1. triclinic Ag2AlSbSe4 (P1): r²SCAN+SOC bandgap (r2SCAN, SOC included) 0.93 eV